Simulation summary

- chalcopyrite copper aluminum telluride: r²SCAN lattice contribution to the thermal conductivity at room temperature, maximized over direction (Boltzmann equation, r2SCAN functional) 9.90 W/mK
- KMg5Ga3 (space group Cmcm), (001) surface: r²SCAN (remark: perhaps lowered by a distortion) surface energy σ 0.53 J/m²
- Bi3Sn3Zr10 (space group P-62m): r2SCAN+rVV10 heat of formation -0.56 eV per atom
- ScGa(BO3)2 (space group R-3), temperature: 300: Boltzmann equation in the hybrid HSE06 orientationally averaged κph at room temperature from the BTE with HSE06 force constants 13.78 W/mK, HSE06 Boltzmann-transport lattice thermal conductivity κl along the poorest-conducting direction at room temperature 12.27 W/mK, ratio of largest to smallest principal lattice thermal conductivity at room temperature from the phonon Boltzmann equation at the HSE06 level 1.19, average fractional linewidth Γ/ω at room temperature from the HSE06 phonon BTE 1.16 %, κC/(κP + κC) at room temperature (phonon BTE, HSE06) 2.50 %